Simulation summary

Calculations on an O atom (bonded to 1 Ga and 3 Zn; 3.35 Å from the defect) at an O vacancy (charge +2; the missing O was bonded to 3 In and 1 Zn; nearest metals In at 2.2 Å, In at 2.4 Å, Zn at 2.5 Å, In at 2.5 Å and Zn at 3.1 Å) in InGaZnO₄ (amorphous) with HSE06 on r2SCAN geometries (remark: such values missed their lab check; a learned potential made the glass) yield a C_Q(¹⁷O) of -2.56 MHz.